First-principles data

With PBEsol, we obtain for In3GaP4 in R3m a V/N of 24.0 Å^3/atom.